BEEF-vdW, on RPBE's structures predicts that a (112)-oriented surface of Mn2CoSn (Imm2) (remark: relaxed again to an a axis 9% longer than its try's) has a BEEF-vdW hydrogen adsorption energy E_ads of -0.60 eV, a BEEF-vdW nitrogen adsorption energy E_ads of -0.78 eV and a ΔE_H* − ΔE_N* from BEEF-vdW of 0.18 eV.
BEEF-vdW, on RPBE's structures predicts that a (102)-oriented surface of BiCuOTe (bismuth copper oxytelluride) (P4/nmm) has a BEEF-vdW hydrogen adsorption energy E_ads of 0.07 eV, a BEEF-vdW adsorption energy of CH3 of 0.37 eV and a ΔE_H* − ΔE_CH3* (BEEF-vdW) of -0.29 eV.
BEEF-vdW, on RPBE's structures predicts that a (10-11)-oriented surface of BaAgZn (P-6m2) (remark: relaxed again to a volume 8% larger than its try's) has a BEEF-vdW hydrogen adsorption energy E_ads of -0.27 eV, a BEEF-vdW adsorption energy of CO of -0.51 eV and a ΔE_H* − ΔE_CO* (BEEF-vdW) of 0.24 eV.
BEEF-vdW, on RPBE's structures predicts that a (0001)-oriented surface of Mo2Co3Si Laves phase has a BEEF-vdW hydrogen adsorption energy E_ads of -0.48 eV, a BEEF-vdW chlorine adsorption energy E_ads of -1.60 eV and a ΔE_H* − ΔE_Cl* from BEEF-vdW of 1.12 eV.
BEEF-vdW, on RPBE's structures gives a (130)-oriented surface of Hf3AlO (Cmcm) (slab: large) a BEEF-vdW hydrogen adsorption energy E_ads of -1.13 eV.
BEEF-vdW, on RPBE's structures predicts that a (001)-oriented surface of Nd2Ir (Pnma) has a BEEF-vdW hydrogen adsorption energy E_ads of -0.49 eV, a BEEF-vdW adsorption energy of CO of -1.40 eV and a ΔE_H* − ΔE_CO* (BEEF-vdW) of 0.91 eV.
BEEF-vdW, on RPBE's structures predicts that the (210) surface of Mg2Au (Pnma) has a BEEF-vdW hydrogen adsorption energy E_ads of -0.16 eV, a BEEF-vdW adsorption energy of CO of -0.33 eV and a ΔE_H* − ΔE_CO* (BEEF-vdW) of 0.17 eV.
BEEF-vdW, on RPBE's structures gives a (100)-oriented surface of CsPdTe (C2/m) (remark: relaxed again to a volume 12% larger than its try's) a BEEF-vdW hydrogen adsorption energy E_ads of 0.60 eV, a BEEF-vdW sulfur adsorption energy E_ads of -0.16 eV and a ΔE_H* − ΔE_S* from BEEF-vdW of 0.76 eV.
BEEF-vdW, on RPBE's structures predicts that a (210)-oriented surface of Mg2Hg (Pnma) (remark: relaxed again to a volume 8% larger than its try's) has a BEEF-vdW hydrogen adsorption energy E_ads of -0.10 eV, a BEEF-vdW adsorption energy of CO of -0.34 eV and a ΔE_H* − ΔE_CO* (BEEF-vdW) of 0.24 eV.
BEEF-vdW, on RPBE's structures predicts that a (130)-oriented surface of ScRhZn (Cmcm) has a BEEF-vdW hydrogen adsorption energy E_ads of -0.42 eV, a BEEF-vdW adsorption energy of CO of -1.45 eV and a ΔE_H* − ΔE_CO* (BEEF-vdW) of 1.04 eV.
BEEF-vdW, on RPBE's structures predicts that the (10-13) surface of Ni2Si3 (P63/mmc) has a BEEF-vdW hydrogen adsorption energy E_ads of -0.45 eV, a BEEF-vdW sulfur adsorption energy E_ads of -1.38 eV and a ΔE_H* − ΔE_S* from BEEF-vdW of 0.93 eV.
BEEF-vdW, on RPBE's structures gives the (01-18) surface of CrFeCo4Al2 (R-3m) a BEEF-vdW hydrogen adsorption energy E_ads of -0.67 eV, a BEEF-vdW adsorption energy of CO of -1.83 eV and a ΔE_H* − ΔE_CO* (BEEF-vdW) of 1.16 eV.
BEEF-vdW, on RPBE's structures predicts that the (110) surface of HfZn4 (I4/m) (slab: large) has a BEEF-vdW hydrogen adsorption energy E_ads of -0.17 eV, a BEEF-vdW nitrogen adsorption energy E_ads of -1.71 eV and a ΔE_H* − ΔE_N* from BEEF-vdW of 1.55 eV.
BEEF-vdW, on RPBE's structures gives a (011)-oriented surface of NiPdSi2 (P2_1/m) a BEEF-vdW hydrogen adsorption energy E_ads of -0.56 eV, a BEEF-vdW adsorption energy of CO of -0.55 eV and a ΔE_H* − ΔE_CO* (BEEF-vdW) of 0.00 eV.
BEEF-vdW, on RPBE's structures predicts that a (10-14)-oriented surface of Zr2TiN (R-3m) (slab: large) has a BEEF-vdW hydrogen adsorption energy E_ads of -1.20 eV.
BEEF-vdW, on RPBE's structures predicts that a (001)-oriented surface of Fe2Al3 (I4/mmm) has a BEEF-vdW hydrogen adsorption energy E_ads of -0.07 eV, a BEEF-vdW nitrogen adsorption energy E_ads of -0.43 eV and a ΔE_H* − ΔE_N* from BEEF-vdW of 0.37 eV.